Calculated properties

transition-state theory with Eckart tunneling on ωB97M-V//ωB97X-D3(BJ) predicts that the gas-phase reaction MoOF4 + SiH3OH → MoO(OSiH3)F3 + HF (second reactant: a molecular model of a lone silanol, in its smallest model; surface modeled: silica) (remark: not checked against measurements) has a base-10 logarithm of the limiting high-pressure rate constant k$_{∞}$ in cm³ molecule⁻¹ s⁻¹ at 100 °C of -16.4, a base-10 logarithm of the limiting high-pressure rate constant k$_{∞}$ in cm³ molecule⁻¹ s⁻¹ at 200 °C of -16.0, a base-10 logarithm of the limiting high-pressure rate constant k$_{∞}$ in cm³ molecule⁻¹ s⁻¹ at 300 °C of -15.7 and a base-10 logarithm of the limiting high-pressure rate constant k$_{∞}$ in cm³ molecule⁻¹ s⁻¹ at 400 °C of -15.4.
DFT (r2SCAN) predicts that W on Cu's site at the intrinsic stacking fault on (111) in Cu (Fm-3m) (remark: this method missed its lab check) has a change in fault energy per 1% of sites, estimated for a dilute random solid solution of 2.6 mJ/m².
transition-state theory on RPBE with r2SCAN+rVV10's prefactor predicts that an Au adatom on Al(111) (remark: the same calculation in r2SCAN+rVV10 missed its lab check on barriers; only a scale, as the barrier is under 3 kT) has a hop frequency per pathway in the easiest direction at 250 °C of 8.4e+10 s⁻¹ and a hop frequency per pathway in the easiest direction at 400 °C of 1.6e+11 s⁻¹.
scalar-relativistic MP2 gives a neutral Re atom interacting with a neutral Au atom in vacuum (state: lowest found, energy reference: free atoms) (remark: not checked against measurements; lacks spin-orbit coupling, which matters here) a V(r = 2 Å) of 1.588 eV, a V(r = 2.2 Å) of -1.032 eV and a V(r = 2.4 Å) of -1.942 eV.
optB88-vdW//rev-vdW-DF2 predicts that cyclo[CH2CH2CH2CH2CH2CH2] adsorbed on Mo(321) (remark: the same calculation in rev-vdW-DF2 missed its lab check on binding energies) has a harmonic-oscillator adsorption free energy at 10 Pa, 200 °C of 0.36 eV, a harmonic-oscillator adsorption free energy at 10 Pa, 300 °C of 0.60 eV and a harmonic-oscillator adsorption free energy at 10 Pa, 400 °C of 0.82 eV.
r2SCAN-D4//ωB97X-D3(BJ) gives the gas-phase dissociation BH2(tBu) → BH2 + tBu (remark: not checked against measurements) a 0 K bond dissociation energy of 3.69 eV.
r2SCAN+rVV10 predicts that In-doped polar orthorhombic HfO$_{2}$ (Pca2₁) with In on 6.25% of cation sites and charge-compensating vacancies on 1.56% of O sites ((001) thin film under 0% biaxial strain, one quasirandom Hf$_{30}$In$_{2}$O$_{63}$ supercell) (remark: not checked against measurements) has a unit-cell parameter a of 5.232 Å, a unit-cell parameter b of 5.028 Å and a c lattice parameter of 5.062 Å.
HSE06 band edges on the r2SCAN+rVV10 line-up gives ferroelectric t-PbTiO$_{3}$(001) (P4mm) between (001)-oriented copper plates with no voltage across them (17 cation planes thick, ending in PbO, fcc Cu strained to fit the film, abrupt single-domain model) (remark: this method missed its lab check; the electrode is strained by up to 8.7%; a band edge is near the Fermi level in r2SCAN+rVV10, so carriers may spill into the film) a conduction-band offset from the electrode Fermi level (P away from the interface) of 1.80 eV, a φ$_{Bn}$ at the interface where P points from the film into the electrode of 0.71 eV, a hole Schottky barrier height with polarization pointing away from the interface of 1.11 eV and a Φ$_{p}$ (P pointing toward the interface) of 2.19 eV.
r2SCAN+rVV10 with HSE06 band edges predicts that Nb$_\text{In}$ in InP (remark: such peaks were too low in GaN) has an emission peak energy for radiative electron capture in charge state +1 of 0.61 eV.
harmonic transition-state theory on rev-vdW-DF2 predicts that the splitting of adsorbed CH$_{3}$CH$_{2}$CH$_{2}$CH$_{3}$ into adsorbed CH$_{3}$CH$_{2}$CH$_{2}$CH$_{2}$ and one hydrogen adatom on the silicon-terminated (10$\bar{1}$1) plane of hexagonal MoSi$_{2}$ (remark: this method missed its lab check on barriers) has a log10(k$_{f}$/s⁻¹) at 200 °C of -3.1, a log10(k$_{f}$/s⁻¹) at 300 °C of -0.5, a log10(k$_{f}$/s⁻¹) at 400 °C of 1.3, a log10 of the backward rate constant in site⁻¹ s⁻¹ at 300 °C and unit coverages of -2.1 and a log10 γ at 300 °C, γ = reaction probability per gas-surface collision of -12.5.
HSE06-D3//r2SCAN+rVV10 gives H$_{2}$S on the pristine bixbyite Y$_{2}$O$_{3}$ (111) surface (molecularly adsorbed at 0.52 per nm²) (remark: not checked against measurements; at best metastable, as a reacted form is lower in r2SCAN+rVV10) an E$_{ad}$ (negative values indicate attraction to the surface) of -0.50 eV.
HISS predicts that O-site vacancy in amorphous quaternary In–Ga–Zn–O, In:Ga:Zn = 5:1:3 (remark: a learned potential made the glass; not checked against measurements; some of its traps are shallow in r2SCAN, and may ionise in a larger cell) has a std. dev. over samples of the +2/0 transition energy level, most stable site for each charge of 0.15 eV.